When the reaction CpH* → (Cp)* + H* on Al/Ru-terminated RuAl(110) is calculated with harmonic transition-state theory on r2SCAN+rVV10//rev-vdW-DF2 (remark: the same calculation in rev-vdW-DF2 missed its lab check on barriers; the slab's lower magnetic state isn't used), the log10 of the forward rate coefficient in s⁻¹ at 200 °C is 10.6, the log10 of the forward rate coefficient in s⁻¹ at 300 °C is 11.0, the log10 of the forward rate coefficient in s⁻¹ at 400 °C is 11.3, the log10(k_rev/s⁻¹) at 300 °C, per site at unit coverages is 4.9 and the log10 of the reactive sticking coefficient at 300 °C is 0.0.
We ran LDA on r2SCAN+rVV10 geometries on a polar tetragonal (P4mm) BaTiO₃(001) slab between the (001) faces of two short-circuited platinum electrodes (17 cation planes thick, ending in TiO2, fcc Pt strained to fit the film, abrupt single-domain model, with Hf in place of all the outermost cations at its top interface, polarized toward the top interface, reached by spontaneous reversal from the opposite polarity) (remark: not checked against measurements; a band edge may be pinned at the Fermi level; carriers spilled into the film in r2SCAN+rVV10, so barriers and fields reflect a pinned band edge, not the interface in the reference capacitor) and found that its shift of the top interface's electron barrier from the stoichiometric interface's (with the stoichiometric capacitor polarized the opposite way) is 0.12 eV.
When an In atom (bonded to 6 O; 3.62 Å from the defect) at interstitial H (charge -1; as a hydroxyl; nearest metals In at 2.6 Å, In at 2.7 Å, In at 2.7 Å, In at 2.7 Å and In at 2.9 Å) in amorphous In2O3 is calculated with r²SCAN (remark: not checked against measurements; a learned potential made the glass; it may ionize in a larger cell; metals trap two of the electrons, and in HSE06 such forms are almost never as stable as charge +1; without the cell's charged background, about 0.2 eV higher per unit of positive charge; with the core hole its sign may differ), the initial-state In 1s binding energy relative to the average for indium in the defect-free film is -0.08 eV and the In 1s binding energy shift in the initial-state approximation, relative to the same atom without the defect is -0.09 eV.
When an ordered alloy with Ni on 1 of 16 Ru sites in ruthenium (P6₃/mmc, hexagonal) (P6̄m2 Ru₁₅Ni cell, zero net charge, [0001] tensile loading, transverse and shear stresses relaxed) is calculated with RPBE, the σ_true at 1% tensile strain is 4.80 GPa, the σ_true at 2.5% tensile strain is 11.5 GPa, the σ_true at 5% tensile strain is 21.4 GPa, the σ_true at 7.5% tensile strain is 29.4 GPa, the σ_true at 8.8% tensile strain is 32.1 GPa and the σ_true at 10% tensile strain is 33.0 GPa.
When the gas-phase oxidative addition IrCp + H2O → IrHCp(OH) is calculated with transition-state theory with Eckart tunneling on PBE0-D3(BJ)//ωB97X-D3(BJ) (remark: the same calculation in ωB97M-V missed its lab check on rates; needs a change of spin, so may be far slower; another path, which needs no crossing of spins, may set the rate; overstated, as the saddle lies below the reactants; may be far slower at low pressure; strong spin-orbit coupling is left out), the log₁₀ k_∞ at 100 °C (singlet PES, k_∞ in cm³ molec⁻¹ s⁻¹) is -9.3, the log₁₀ k_∞ at 200 °C (singlet PES, k_∞ in cm³ molec⁻¹ s⁻¹) is -9.2, the log₁₀ k_∞ at 300 °C (singlet PES, k_∞ in cm³ molec⁻¹ s⁻¹) is -9.4 and the log₁₀ k_∞ at 400 °C (singlet PES, k_∞ in cm³ molec⁻¹ s⁻¹) is -9.8.
We ran rev-vdW-DF2//r2SCAN+rVV10 on the reaction 1/2 Br2(g) → Br(surface) on initially clean W(110) after adsorption of 7.1 Br atoms per nm² (A = 0.85 nm² per surface cell) (remark: r2SCAN+rVV10 missed its lab check) and found that its cumulative average reaction energy up to this coverage, starting from zero is -2.45 eV and its average reaction energy from 4.7 per nm² to this coverage is -2.08 eV.
When the band of the O-H stretch of OH bonded to Si (3 modes per cell) at the reacting site before the step O-H* + MoO2Cl2 → O-MoO2Cl* + HCl on Si₀.₅Ge₀.₅(100) bearing OH at the Si end and H at the Ge end of each dimer, zigzagging along the dimer row (A_cell = 1.2 nm²) is calculated with r2SCAN+rVV10 (remark: not checked against measurements; one random arrangement of the alloy), the out-of-plane IR intensity per cell is 47 km/mol.
We ran r2SCAN+rVV10 on the band of the Hf-F stretch of F bonded to Hf and Mo (mixed with the skeletal bend at Mo bonded to five F and two O; Hf-O stretch of OH bonded to two Hf; the lower in wavenumber of 2 such; one mode per cell) at the reacting site before the step O-MoF5* + H2O → O-MoF4(OH)* + HF (earlier: MoF6 binds at O-H and loses F as HF) on hydroxylated monoclinic HfO2(-111), with 2.3 terminal OH and 2.3 bridging OH per nm² (1.3 nm² cell) (remark: other bonds also changed, which the equation doesn't show; less sure, as it couples to atoms that were held) and found that its portion of the band attributable to the stated motion is 39 %.
We ran r²SCAN on a Ga atom (bonded to 4 O; 3.51 Å from the defect) at interstitial H (charge -1; as H on metal; nearest metals In at 1.8 Å, In at 1.9 Å, In at 3.1 Å, In at 3.3 Å and Ga at 3.4 Å) in amorphous oxide with a metal composition of In:Ga:Zn = 3:1:1 (remark: such values missed their lab check; a learned potential made the glass; usually not the lowest form at this charge) and found that its nuclear quadrupole coupling constant C_Q of ⁷¹Ga is 13.7 MHz and its electric-field-gradient (EFG) asymmetry η is 0.68.
When Cl-adsorbed GaN(101̄0) (θ = 2.0 Cl/nm², initially adsorbate-free surface) (A = 0.99 nm² per surface cell) is calculated with r2SCAN+rVV10 (remark: from a provisional projection), the initial mean ICOHP of intact Ga–N backbonds, surface Ga later bonded to 1 added Cl is -6.69 eV and the final-state average ICOHP of the unbroken back bonds to N of surface Ga atoms having 1 added Cl neighbours is -5.61 eV.
When W on Hf's site next to interstitial H in HfZrO4 (Pc) (net spin 1 μB at charge +2 and 2 μB at charge +1, in a metastable form at charge +1) is calculated with HSE (remark: the pair isn't bound at some charges), the ΔQ (+2/+1) is 1.60 amu^½ Å and the largest atomic displacement between the +2 and +1 charge states is 0.12 angstrom.
We ran rev-vdW-DF2 on SiH2I2 adsorbed on Si-terminated NbSi2(10-12) precovered with 7.8 CH3 per nm² (1.53 nm² cell) (remark: this method missed its lab check on clean surfaces; the surface itself rearranges; an adsorbed state may be short-lived; it may split as it lands; may include a further rebuilding of the surface) and found that its adsorption energy E_ads (negative = bound) is -0.39 eV.
When the elementary step CH₂CC* → CHCC* + H* at the Hf/N-terminated (100) surface of HfN is calculated with optB88-vdW//rev-vdW-DF2 (remark: not checked against measurements), the ΔE_rxn (species adsorbed separately) is 0.28 eV.
We ran LDA on r2SCAN+rVV10 geometries on a free-standing (111) film of 6 cation layers cut from monoclinic (P21/c) HfO2 (bare, doped with 2 Gd for Hf and 1 O vacancy per 49 Å² cell, dopants in the outermost cation layer) (remark: not checked against measurements) and found that its E_sol (from bixbyite Gd₂O₃, releasing m-HfO₂) is -0.380 eV per Gd and its doping-induced shift of the dopant-side vacuum level relative to the far-side vacuum level is -0.33 eV.
We ran r2SCAN+rVV10 on rescaled rev-vdW-DF2 geometries on O penetration into CoSi(100) (Co/Si termination) (initial state: most stable subsurface site down to 2.15 Å, final state: most stable site 2.15–4.3 Å deep, moving atom: the most weakly adsorbed of 4 O per cell (5.1 nm⁻²), others remain adsorbed) (remark: not checked against measurements; the slab may have a lower magnetic state; magnetic, but relaxed without spin; not the effective barrier, as the route passes a lower minimum that would trap the atom) and found that its transition-state energy relative to the initial state, excluding zero-point energy is 2.51 eV.
When the fragmentation of adsorbed AlH₂(CH₂CHCH₂) into AlH₂ and CH₂CHCH₂ adspecies on Al-terminated NiAl(100) is calculated with r2SCAN+rVV10//rev-vdW-DF2 (remark: the same calculation in rev-vdW-DF2 missed its lab check; the saddle has no imaginary mode on a rigid slab; the barrier may be too low, as DFT didn't follow the whole path), the reaction barrier measured from the adsorbed reactant is 0.33 eV and the E_TS − E(gas-phase reactant) is -3.25 eV.